First-principles data

MoAs2 (space group Cmc21), at 6 GPa by AM05 → computed band gap 0.00 eV; vs experimental value: MoAs2 (C2/m) at ambient pressure: band gap = 0 eV (a metal, no gap)
FePrSi (space group P4/nmm) by PBEsol → computed band gap 0.00 eV
Al$_5$As$_2$N$_3$ (space group I4/mmm) by r2SCAN+D4 → computed band gap 0.00 eV
Al$_8$Nb (space group I4/mmm) by HISS+SOC → computed band gap 0.00 eV